Calculated properties

1. reaction MoHCp(CO)3(g) + 5/2 HCHO(g) → Mo(s) + 5/2 C2H2(g) + 11/2 CO(g) + 3 H2(g): ωB97M(2) with measured sublimation enthalpies (remark: the same calculation in ωB97M-V missed its lab check) reaction enthalpy at 298 K 6.42 eV
2. reaction IrH(CO)4(g) + 9/2 H2O2(g) → Ir(s) + 4 CO2(g) + 5 H2O(g): ωB97M(2) with measured sublimation enthalpies (remark: the same calculation in ωB97M-V missed its lab check) reaction enthalpy at 298 K -15.72 eV